{"formula": "GaN", "case": "Li–Mn complex (Li_{i}–Mn_{Ga}), charge 0, spin 5/2, about Cs symmetry, nucleus: Mn with 4 N at 1.99 to 2.15 Å and 1 Li at 2.31 Å, part of the defect and with the most spin", "xc": "r2SCAN on HSE06 geometries", "remark": "not checked against measurements", "nuclear quadrupole coupling constant of ⁵⁵Mn [MHz]": -43.3}
{"formula": "Si2N2O", "sg": "Cmc21", "case": "Mn on Si's site, charge +1, spin 1, about C1 symmetry, nucleus: Mn with 1 O at 1.68 Å and 3 N at 1.75 to 1.76 Å, part of the defect and with the most spin", "xc": "HSE", "remark": "not checked against measurements", "nuclear quadrupole coupling constant of ⁵⁵Mn [MHz]": 16.5, "η": 0.40}